Calculated properties

| crystal | case | method | remark | reaction energy (from the separated reactants to the adsorbed products) [eV] |
|---|---|---|---|---|
| amorphous HfO2 film surface with an areal OH density of 6.7/nm² | reaction MoOCl4 → MoOCl4* (in which the surface's O-H bond parts), 1.19 nm² of surface per supercell | HSE06-D3(BJ)//r2SCAN+rVV10 | not checked against measurements; one patch of a glass that a learned potential made; other bonds change too | -2.32 |